First-principles data

Within HISS, an O vacancy near the interface of amorphous Al2O3 on amorphous In3GaZn2O8 (2.8 Å into the amorphous In3GaZn2O8 from interface 2, at a site bonded to 1 Ga + 1 In + 1 Zn) (remark: one site in one model; one charge is only metastable; the glass itself may hold the carrier; includes a wider rearrangement of the stack; not converged with the cell's size; a lower structure may be missing; the same calculation in HSE06 missed its lab check) is found to have a defect level (+2/+1) above EV of a-In3GaZn2O8 of 3.76 eV and a defect level (+2/0) above EV of a-In3GaZn2O8 of 3.24 eV. Within HISS, an O vacancy with added H and F near the a-HfO2/a-In3GaZn2O8 interface (0.5 Å into the a-In3GaZn2O8 from interface 1) (remark: one site in one model; the glass itself may hold the carrier; the same calculation in HSE06 missed its lab check) is found to have a defect level (+2/0) above EV of a-In3GaZn2O8 of 3.06 eV.